DFT (PBEsol) gives W incorporated on the Ta sublattice in trigonal MoNbTaP3 [P3m1] (1 in every 4 substituted) a substitutional energy of 0.9 eV. r²SCAN+D3(BJ)-ATM predicts that In incorporated on the Zn sublattice in LiNbO3-type zinc metagermanate [R3c] (1 in every 8 substituted) (remark: doubtful) has a substitutional energy of 1.6 eV. optPBE-vdW gives Pb substituting for Nb (6-fold site) in Nb3Si2 [P4/mbm] (1 in 18) (remark: doubtful: it includes the strain energy of another functional's geometry) a substitutional energy of 4.4 eV. DFT (PBEsol) gives Nb substituting for Cr in CrAuSe4 [P2/m] (1 in 4) a substitutional energy of -0.2 eV.